Calculated properties

We ran r²SCAN on Cs₃NbSn₅ (Cmcm) and found that its density is 4.83 g/cm³, its energy above competing phases is 114 meV/atom, its cohesive energy is 2.97 eV/atom and its states at Fermi level is 0.34 per eV per atom.
When MnSbO₄ (I4₁/a) is calculated with HSE06+D3, the net magnetic moment is 0.67 μB per atom.
We ran r²SCAN on LaBeSi (I41md) and found that its largest atomic moment is 0.16 μB, its magnetisation is 0.13 T, its size of the spin polarisation at Fermi level is 42 % and its lead of parallel spins over the best other order is 56 meV per magnetic atom.
When Mn₂FeGe (P4/mmm) is calculated with r²SCAN, the volume is 13.1 Å³ per atom.
When Sr₃Fe₂O₅ (Immm) is calculated with r²SCAN+U, the volume is 14.6 Å³ per atom.
We ran r²SCAN on Li₂CrF₄ (C2/m) and found that its largest atomic moment is 2.77 μB, its magnetisation is 0.00 T and its lead of parallel spins over the best other order is -318 meV per magnetic atom.
When Cs₃Sb₇ (R3m) is calculated with r²SCAN+rVV10, the formation energy is -0.30 eV per atom.
We ran r²SCAN on LiAlSeBr2 (Cc) (gap: HSE06, wavelength: 589, thickness: 500) and found that its calculated Kane energy of the transition across the least direct gap is 0.86 eV.
When LiReO₄ (F-43m) is calculated with r²SCAN, the shear modulus is 6.3 GPa and the Young's modulus is 17 GPa.
When CsVF3 (P63/mmc) is calculated with r²SCAN+rVV10, the largest atomic moment is 2.14 μB, the magnetisation is 0.00 T and the lead of parallel spins over the best other order is -185 meV per magnetic atom.
We ran r²SCAN+rVV10 on HgO₂ (C2/m) and found that its density is 9.04 g/cm³, its energy above competing phases is 318 meV/atom and its cohesive energy is 2.15 eV/atom.
When RbAgPd2F6 (R32) is calculated with r²SCAN, the calculated least direct gap is 2.15 eV.